## low-density non-crystalline InGaZnO4 (mass density 5.53 g/cm³), O atom (of those within 4 Å) whose 1s level changes most at an O vacancy (charge +2)
r2SCAN with a full core hole results
remark: such values missed their lab check; a learned potential made the glass; some sites include a lasting rearrangement of the glass
shift of the onset of the O K-edge absorption (relative to the same atom without the defect, mean over 33 sites): -0.19 eV
shift of the onset of the O K-edge absorption (relative to the same atom without the defect, lowest of 33 sites): -1.40 eV
shift of the onset of the O K-edge absorption (relative to the same atom without the defect, highest of 33 sites): 0.72 eV
scatter (1σ) of the shift of the onset of the O K-edge absorption (over 33 sites): 0.51 eV
shift of the onset of the O K-edge absorption (relative to the same atom without the defect, mean over the 3 sites where it's bonded to 1 Ga and 3 Zn): 0.07 eV
shift of the onset of the O K-edge absorption (relative to the same atom without the defect, mean over the 5 sites where it's bonded to 2 In and 1 Ga): -0.30 eV